DFT results

With HSE06 on r2SCAN geometries, we obtain for an H atom (neighbours Ga at 1.58 Å (which has 3 O), Zn at 1.96 Å (3 O); nearest O at 2.59 and 2.81 Å) at an O vacancy holding one H (charge +1; as H on metal; the missing O was bonded to 1 In, 1 Ga and 2 Zn; nearest metals Ga at 1.7 Å, Zn at 2.1 Å, In at 2.5 Å, Zn at 2.8 Å and Zn at 3.5 Å) in amorphous In-Ga-Zn-O (In:Ga:Zn = 4:2:3) (remark: such values missed their lab check, which had only other elements; a learned potential made the glass) a nuclear quadrupole coupling constant C_Q of ²H of 0.073 MHz and an electric-field-gradient (EFG) asymmetry η of 0.27. Calculations on a substitutional germanium impurity at the nitrogen site in GaN (gallium(III) nitride) (total spin moment of 0 μB in the +5 charge state and 1 μB in the +4 charge state, with a metastable structure in the +5 charge state) with HISS (remark: it has rearranged away from the named sites; the same atoms are lower as another defect; one charge is never the lowest (negative U); an unsure charge correction; this method missed its lab check) yield a (+5/+4) defect level above the top of the valence band of 0.29 eV and a (+5/+4) defect level below the bottom of the conduction band of 3.77 eV.